Calculated properties

Within HSE06, O-site P (P_O) in low quartz (SiO2) (charge 0, spin 1/2, about C1 symmetry, nucleus: O with 2 Si at 1.61 Å, 3.08 Å from the atom with the most spin) is found to have an isotropic ¹⁷O hyperfine coupling a of -13.4 MHz, an axial ¹⁷O hyperfine coupling b (A∥ = a + 2b) of -2.63 MHz, a quadrupole coupling eQVzz/h of ¹⁷O of -5.60 MHz, a field-gradient asymmetry η of 0.16, a net spin on the atom (in its Voronoi cell) of 0.026 electrons and a net s spin on the atom (in its PAW sphere) of 0.002 electrons.